Calculated properties

NiPtFeMn (Pmmm, No. 47), -1.5% uniaxial strain parallel to [100]
functional: PBE
density of states within about 0.2 eV of the Fermi level: 1.069 states/eV per atom
spin polarisation near the Fermi level: -47.10 %
largest spin moment on one atom: 3.372 μB
energy relative to the unstrained cell: 1.076 meV/atom
uniaxial stress, positive in tension: -1.784 GPa

TiCu (Amm2)
functional: LDA
density of states within about 0.2 eV of the Fermi level: 0.955 states/eV per atom

Ta2HfVSi2 (Amm2, No. 38), at a pressure of 6 GPa
functional: rSCAN
density of states within about 0.2 eV of the Fermi level: 0.648 states/eV per atom

Co7Mn (P4/mmm, No. 123)
functional: PBEsol
density of states within about 0.2 eV of the Fermi level: 1.288 states/eV per atom
spin polarisation near the Fermi level: -61.73 %
largest spin moment on one atom: 2.801 μB

ordered CeTe0.5S0.5 (P4/mmm, No. 123), (100) in-plane biaxial strain of +1%, no out-of-plane cell relaxation
functional: PBEsol
remark: doubtful
density of states within about 0.2 eV of the Fermi level: 3.385 states/eV per atom
spin polarisation near the Fermi level: 66.27 %

Mo2Ta (I4/mmm, No. 139)
functional: PBEsol
density of states within about 0.2 eV of the Fermi level: 0.421 states/eV per atom
mean Fermi velocity: 7.971 10⁵ m/s

Ag3Sb (Pmmn, No. 59), (010) in-plane biaxial strain of +3%, no out-of-plane cell relaxation
functional: LDA
density of states within about 0.2 eV of the Fermi level: 0.250 states/eV per atom

NiPdSi2 (Pmn21, No. 31), +3% uniaxial strain parallel to [001]
functional: PBEsol
density of states within about 0.2 eV of the Fermi level: 0.276 states/eV per atom

ZrGa2-type Al2Ti, -1% uniaxial strain parallel to [010]
functional: r²SCAN
density of states within about 0.2 eV of the Fermi level: 0.397 states/eV per atom
energy relative to the unstrained cell: 0.963 meV/atom
uniaxial stress, positive in tension: -1.957 GPa

NbTiZr2N4 (Pmmm, No. 47)
functional: rev-vdW-DF2
density of states within about 0.2 eV of the Fermi level: 0.397 states/eV per atom

NiNbS4 (P-6m2), -1.2% biaxial strain in the (0001) plane
functional: vdW-DF-cx
density of states within about 0.2 eV of the Fermi level: 0.583 states/eV per atom
energy relative to the unstrained cell: 3.038 meV/atom
mean in-plane stress, positive in tension: -1.948 GPa

PdCr2RuP4 (P-3m1), -2.4% biaxial strain in the (0001) plane
functional: PBE
density of states within about 0.2 eV of the Fermi level: 0.516 states/eV per atom
energy relative to the unstrained cell: 4.241 meV/atom
mean in-plane stress, positive in tension: -1.486 GPa

PtSi (Pm-3m)
functional: rVV10
density of states within about 0.2 eV of the Fermi level: 0.396 states/eV per atom
energy relative to the Pnma structure: 462.7 meV/atom

Cu (Fm-3m)
functional: WC
density of states within about 0.2 eV of the Fermi level: 0.299 states/eV per atom
mean Fermi velocity: 10.88 10⁵ m/s

FeCO3 (R-3c), at 5 GPa
functional: LAK
density of states within about 0.2 eV of the Fermi level: 0.765 states/eV per atom
spin polarisation near the Fermi level: -100 %
largest spin moment on one atom: 3.680 μB
experimental value: FeCO3 (calcite type, R-3c) at ambient pressure: ordered moment = 5 μB (for Fe, neutron diffraction)

Li7Mo (Fm-3m, No. 225)
functional: WC
density of states within about 0.2 eV of the Fermi level: 0.475 states/eV per atom
spin polarisation near the Fermi level: -10.48 %
largest spin moment on one atom: 2.512 μB

Al2In2Ca (Imm2, No. 44)
functional: PBE+D3
density of states within about 0.2 eV of the Fermi level: 0.295 states/eV per atom

ordered CuSe0.5Te0.5 (P-6m2, No. 187), +1.6% uniaxial strain parallel to [0001]
functional: PBE
density of states within about 0.2 eV of the Fermi level: 0.592 states/eV per atom
mean Fermi velocity: 6.261 10⁵ m/s

HfSnTe4 (P-3m1)
functional: PBE+D3(BJ)
density of states within about 0.2 eV of the Fermi level: 0.352 states/eV per atom
shear modulus (Hill average): 14.23 GPa
Young's modulus (Hill average): 37.00 GPa
elastic constant C11: 71.27 GPa
elastic constant C12: 22.30 GPa
elastic constant C13: 16.58 GPa

ordered NiGe0.5Si0.5 (Pmn21, No. 31), (001) in-plane biaxial strain of +2%, no out-of-plane cell relaxation
functional: PBEsol
density of states within about 0.2 eV of the Fermi level: 0.288 states/eV per atom
mean in-plane stress, positive in tension: 7.144 GPa

Ni3Co2Fe (P2/m, No. 10), (001) in-plane biaxial strain of +1.5%, no out-of-plane cell relaxation
functional: LDA
density of states within about 0.2 eV of the Fermi level: 1.099 states/eV per atom
spin polarisation near the Fermi level: -63.52 %
largest spin moment on one atom: 2.455 μB
energy relative to the unstrained cell: 8.123 meV/atom
mean in-plane stress, positive in tension: 8.442 GPa

Cu2Li4GeSb (P-4m2, No. 115), ε_biax = +2.4% in the (100) plane
functional: PBEsol
density of states within about 0.2 eV of the Fermi level: 0.210 states/eV per atom

Ni3Sn2Sb2 (C2/m), +2% biaxial strain in the (100) plane, other dimensions held
functional: PBEsol
density of states within about 0.2 eV of the Fermi level: 0.446 states/eV per atom
energy relative to the unstrained cell: 10.78 meV/atom
mean in-plane stress, positive in tension: 4.685 GPa

Ti4O5 (I4/m, No. 87), at a pressure of 6 GPa
functional: WC
density of states within about 0.2 eV of the Fermi level: 0.425 states/eV per atom